DFT results

r2SCAN shifted to the HSE06 gap with spin–orbit coupling gives KTaI3Cl3 in R3m a long-wavelength refractive index of 2.14, a high-frequency relative permittivity of 4.57, a refractive index at 589 nm of 2.53, a long-wavelength birefringence of 0.111, a birefringence at 589 nm of 0.248 and a photon energy hν at the 1 per micron onset of direct absorption of 1.74 eV.